Formula & Symmetry & Method & Result \\
\hline
molybdenum disulphide & P6$_3$/mmc & r2SCAN+rVV10 & theoretical band gap of the monolayer 1.73 eV; theoretical E$_g$,dir (monolayer) 1.79 eV \\
Cl$_{11}$CsHg$_5$ & C2/m & r2SCAN+rVV10 & theoretical band gap of the monolayer 3.58 eV; theoretical E$_g$,dir (monolayer) 3.72 eV; theoretical monolayer bandgap with SOC 3.56 eV \\
BiClHgO$_2$ & P2$_1$/m & r2SCAN+rVV10 & theoretical band gap of the monolayer 3.08 eV; theoretical monolayer bandgap with SOC 3.04 eV \\
C$_2$Y$_3$ & P$\bar{3}$m1 & r2SCAN+rVV10 & theoretical band gap of the monolayer 0.00 eV \\
GeSe$_3$Ti & P$\bar{1}$ & r2SCAN+rVV10 & theoretical band gap of the monolayer 0.37 eV; theoretical E$_g$,dir (monolayer) 0.44 eV \\
bismuth chloride oxide & P4/nmm & HSE06 & theoretical band gap of the monolayer 3.78 eV \\
HfSnTe4 & Cmc21 & HSE06 & theoretical band gap of the monolayer 1.21 eV \\
C7H7BF3KO & Pca21 & HSE06 & theoretical band gap of the monolayer 5.00 eV \\